Computed values

1. tetragonal yttrium orthoniobate, +0.8% biaxial strain parallel to (001): PBE0 calculated band gap 6.20 eV; vs experimental value: unstrained YNbO4 (C2/c): band gap 4.1 eV
2. SnIn [No. 123], +2% uniaxial deformation along [100]: optB88-vdW (remark: doubtful: the k-mesh, or the interpolation on it, may be too coarse) volume 28.2 Å³/atom
3. GaAl3SbAs3 [R3m]: GFN1-xTB (tight binding) (remark: without LO-TO splitting) highest zone-center phonon frequency 350 cm-1
4. chalcopyrite CuAlS2 [I-42d]: DFT-LDA lowest optical phonon at the zone centre (negative if imaginary) 84.11 cm⁻¹
5. BiLu2AsO8 [No. 5], +2.4% biaxial strain parallel to (001): DFT (r2SCAN) (remark: doubtful: the cells may differ in a second way, such as a distortion that only some of them made, so their differences needn't come from the stated change) lowest optical phonon at the zone centre (negative if imaginary) 76.55 cm⁻¹, mean electronic relative permittivity 4.593
6. Pt6VTa [No. 65]: DFT (r2SCAN) mean distance from Ta to its 12 nearest neighbours 2.785 Å
7. NbW3 [Immm], at 8 GPa: DFT-LDA calculated band gap 0.00 eV
8. Ti2Hf2As [No. 164]: LAK formation energy -0.16 eV/atom
9. Al2Mo3Ti2Ta [No. 5]: hybrid DFT (HSE06) calculated band gap 0.00 eV
10. PbAl2O4 [P6322]: MVS mean electron effective mass 0.85 m_e
11. Cu2TlAlSeS3 [P1]: rev-vdW-DF2 (remark: doubtful: it includes the strain energy of another functional's geometry) formation energy -0.55 eV/atom
12. Ti4S2Se5Te [P3m1], on the lattice of Hf4S2Se5Te: r²SCAN+D3(BJ) mean distance to the nearest neighbour 2.573 Å, mean distance from the Ti site to its 6 nearest neighbours 2.596 Å